Simulation summary

Mg3Cd3S4Te2 in P3m1, No. 156, antimony substitutional on tellurium (Sb(Te)) (next to 3 Cd and 1 Mg), 1 of 8 replaced / GGA-PBEsol (remark: doubtful: the moment doesn't fit the electron count, so bands are partly filled on this k-mesh) / net magnetic moment of the simulation cell (spin only): 0.677 Bohr magnetons / largest local spin magnetic moment μ_spin: 0.177 Bohr magnetons
Mn2GeI6 in P-31m, No. 162, neutral copper interstitial (Cu(i)), supercell of 27 atoms / r²SCAN (remark: not the ground state) / net magnetic moment of the simulation cell (spin only): 29 Bohr magnetons / largest local spin magnetic moment μ_spin: 4.612 Bohr magnetons
LiBaAlF6 in P312, No. 149, neutral missing fluorine atom (V(F)), supercell of 27 atoms / BLYP+D3 / net magnetic moment of the simulation cell (spin only): 1 Bohr magnetons / largest local spin magnetic moment μ_spin: 0.439 Bohr magnetons
MnNiF6 in R-3, No. 148, neutral missing nickel atom (V(Ni)), supercell of 32 atoms / LDA+U (remark: doubtful: the moment doesn't fit the electron count, so bands are partly filled on this k-mesh) / net magnetic moment of the simulation cell (spin only): 16.82 Bohr magnetons / largest local spin magnetic moment μ_spin: 2.879 Bohr magnetons
rock-salt MgSe in Fm-3m, Ir substituting for Mg, 1 in 16 / GGA-PBEsol (remark: doubtful) / net magnetic moment of the simulation cell (spin only): 0.328 Bohr magnetons / largest local spin magnetic moment μ_spin: 0.145 Bohr magnetons
zinc metavanadate in Amm2, No. 38, neutral zinc self-interstitial (Zn(i)), supercell of 36 atoms / PBEsol+U (remark: doubtful) / net magnetic moment of the simulation cell (spin only): 2 Bohr magnetons
Ca3Al3Si2NbO14 in P321, Co substituting for Al, 1 in 6 / vdW-DF2 / net magnetic moment of the simulation cell (spin only): 4 Bohr magnetons / largest local spin magnetic moment μ_spin: 2.876 Bohr magnetons
MgCd3S2Se2 in Amm2, No. 38, antimony substitutional on selenium (Sb(Se)), 1 of 8 replaced / GGA-PBEsol (remark: doubtful) / net magnetic moment of the simulation cell (spin only): 0.300 Bohr magnetons / largest local spin magnetic moment μ_spin: 0.078 Bohr magnetons
Cs3H2Br in P-3m1, No. 164, neutral missing cesium atom (V(Cs)) (next to 6 H), supercell of 24 atoms / GGA-PBEsol / net magnetic moment of the simulation cell (spin only): 0.971 Bohr magnetons / largest local spin magnetic moment μ_spin: 0.053 Bohr magnetons
Ba2CaS3 in P-3m1, La substituting for Ba, 25% La / GGA-PBEsol (remark: doubtful) / net magnetic moment of the simulation cell (spin only): 0.224 Bohr magnetons / largest local spin magnetic moment μ_spin: 0.061 Bohr magnetons
MgV2ZrO6 in R3, No. 146, neutral fluorine interstitial (F(i)), supercell of 40 atoms / r²SCAN+rVV10 / net magnetic moment of the simulation cell (spin only): 15 Bohr magnetons / largest local spin magnetic moment μ_spin: 1.584 Bohr magnetons
potassium metatantalate in R-3, No. 148, neutral missing potassium atom (V(K)), supercell of 40 atoms / GGA-PBEsol / net magnetic moment of the simulation cell (spin only): 0.922 Bohr magnetons / largest local spin magnetic moment μ_spin: 0.057 Bohr magnetons
Cu3N in Pm-3m, Cr substituting for Cu, 8.33% Cr / GGA-PBEsol (remark: doubtful: the moment doesn't fit the electron count, so bands are partly filled on this k-mesh) / net magnetic moment of the simulation cell (spin only): 4.3 Bohr magnetons / largest local spin magnetic moment μ_spin: 2.843 Bohr magnetons
InFeB2O6 in R-3, No. 148, mercury substitutional on indium (Hg(In)), 1 of 7 replaced / r²SCAN+rVV10 (remark: not the ground state) / net magnetic moment of the simulation cell (spin only): 34 Bohr magnetons / largest local spin magnetic moment μ_spin: 4.130 Bohr magnetons
MgZn7S4Se4 in P1, No. 1, copper substitutional on zinc (Cu(Zn)) (site 2 of 7), 1 of 14 replaced / HSE06 (remark: doubtful) / net magnetic moment of the simulation cell (spin only): 1 Bohr magnetons
ZnIn2SiO6 in R-3, No. 148, iron substitutional on silicon (Fe(Si)), 1 of 4 replaced / r²SCAN / net magnetic moment of the simulation cell (spin only): 1.999 Bohr magnetons / largest local spin magnetic moment μ_spin: 1.824 Bohr magnetons